According to HSE06, intermetallic Mg$_{4}$LaY in F$\bar{4}$3m has a cell volume per atom of 27.3 Å³/atom. At the MACE-MPA-0 (machine-learned potential) level, Sc2MnNi2Sn in P-3m1 shows a cell volume per atom of 16.3 Å³/atom. According to r²SCAN, Be$_{4}$HgS$_{2}$Te$_{3}$ in R3m has a cell volume per atom of 21.4 Å³/atom. At the PBEsol level, intermetallic Mn$_{4}$FeNi$_{3}$ in Fmm2 (remark: doubtful) shows a cell volume per atom of 10.3 Å³/atom.